Computed values

DFT-LDA run on monoclinic Ag3Au (space group C2/m) (remark: doubtful: it includes the strain energy of another functional's geometry) finished: enthalpy of formation = -0.01 eV per atom
DFT (PBEsol) run on TaMo3CN (space group Imm2) finished: enthalpy of formation = -0.41 eV per atom
DFT (PBEsol) run on triclinic Nb2TaSi2Ge4 (space group P1) finished: enthalpy of formation = -0.47 eV per atom
PET-OMat-S (machine-learned potential) run on monoclinic AlAg2Mn2S6 (space group C2/m) finished: enthalpy of formation = -0.57 eV per atom
DFT-LDA run on TiIr2 (space group Cmmm) (remark: doubtful: it includes the strain energy of another functional's geometry) finished: enthalpy of formation = -0.79 eV per atom
r2SCAN+SOC run on monoclinic ZnCd3S3Te (space group Cm) (remark: doubtful: it includes the strain energy of another functional's geometry) finished: enthalpy of formation = -0.73 eV per atom
SevenNet-l3i5+D3(BJ) (machine-learned potential) run on triclinic Si3Ge5O16 (space group P1) finished: enthalpy of formation = -2.06 eV per atom
SCAN run on tetragonal Pd4ScLa2Sb3 (space group P-4m2) finished: enthalpy of formation = -1.09 eV per atom
r2SCAN meta-GGA run on cubic RuWGe2 (space group Fm-3m) finished: enthalpy of formation = 0.27 eV per atom
r2SCAN meta-GGA run on cubic lithium orthoniobate (Li3NbO4) (space group I-43m) finished: enthalpy of formation = -2.70 eV per atom
DFT-LDA run on rhombohedral CoI3 (space group R-3) (remark: doubtful: it includes the strain energy of another functional's geometry) finished: enthalpy of formation = -0.53 eV per atom
DFT (PBEsol) run on cubic IrMnTiGe (space group F-43m) finished: enthalpy of formation = -0.57 eV per atom